First-principles data

crystal	space group	method	result
orthorhombic NbIrZn₂	Pmmn, orthorhombic	r²SCAN	unscreened free-carrier plasma energy ħω_p 3.29 eV; minimum unscreened ħω_p over polarizations 2.82 eV; energy of the lowest plasmon mode 14.54 eV; solar absorptance of an opaque sample 46 %; light transmittance τ_v of a 10 nm layer 20 %; spectral width of the indefinite-permittivity range 0.00 eV
cubic Pd₂AgSb	Fm-3m, cubic	r²SCAN	unscreened free-carrier plasma energy ħω_p 6.34 eV; energy of the lowest plasmon mode 11.92 eV; solar absorptance of an opaque sample 37 %; light transmittance τ_v of a 10 nm layer 36 %; interband ε_2 averaged over 800–2500 nm 23
tetragonal Ca₂Au₃	P4/mbm, tetragonal	r²SCAN	unscreened free-carrier plasma energy ħω_p 4.69 eV; minimum unscreened ħω_p over polarizations 4.45 eV; energy of the lowest plasmon mode 10.50 eV; −Re(ε)/Im(ε) at a wavelength of 633 nm 0.91; solar absorptance of an opaque sample 36 %; light transmittance τ_v of a 10 nm layer 37 %
orthorhombic BaSrCuSi₃	Fmmm, orthorhombic	r²SCAN	unscreened free-carrier plasma energy ħω_p 1.64 eV; minimum unscreened ħω_p over polarizations 1.21 eV; energy of the lowest plasmon mode 12.02 eV; solar absorptance of an opaque sample 60 %; light transmittance τ_v of a 10 nm layer 33 %; spectral width of the indefinite-permittivity range 0.00 eV